Simulation summary

- copper [Fm-3m, No. 225], cleavage along a (111) plane doped with S at Cu sites, 18.09 S per nm² or 1 per primitive cell of the plane, neutral cell, cut between atomic planes 2.06 Å apart: PBEsol on rescaled r2SCAN geometries (remark: not checked against measurements) change in the work of rigid separation from the pure host value, per sulfur atom -0.66 eV, critical stress σc for rigid cleavage, estimated at the r²SCAN peak-stress opening 11.6 GPa, peak traction change Δσ_max/σ_max,0 relative to the pure crystal (estimated at the r²SCAN peak opening) -51.0 %